First-principles data

tetragonal BaI₄Li₂ (space group I4̄2d) / r2SCAN+rVV10 / abs(C_Q) for Ba: 32.1 MHz / highest nuclear quadrupole resonance frequency of barium: 16.1 MHz / main component V_zz of the EFG tensor at I: 11.8 ×10²¹ V/m² / η of the EFG at I: 0.60 / abs(C_Q) for I: 196 MHz / highest nuclear quadrupole resonance frequency of iodine: 55.4 MHz
triclinic CrI₄V (space group P1̄) / r2SCAN+U+rVV10 / avg. Bader charge (Cr): 1.11 e / avg. Bader charge (V): 1.22 e / avg. Bader charge (I): -0.58 e
tetragonal AuCCoSc₂ (space group P4/mmm) / r2SCAN / magnitude of the Co spin magnetic moment with spin-orbit coupling: 1.04 Bohr magnetons
monoclinic AsBaO₆V (space group P2₁/c) / r2SCAN / per-atom electron population of the occupied As(4p) states: 1.2 / normalized first moment of the occupied As 4p projected density of states about the VBM: -4.39 eV / per-atom electron population of the occupied O(2p) states: 4.9 / normalized first moment of the occupied O 2p projected density of states about the VBM: -2.07 eV